First-principles data

- Ni2GaO4 in Pmma: r²SCAN average volume per atom 9.9 Å3/atom
- GeIr3Te2 in P-3m1: r²SCAN+D4 average volume per atom 18.7 Å3/atom
- ZnAu2SnS4 (zinc gold tin sulfide) in C2/m: r²SCAN average volume per atom 21.9 Å3/atom
- ThNBr in P4/nmm: revTPSS average volume per atom 21.2 Å3/atom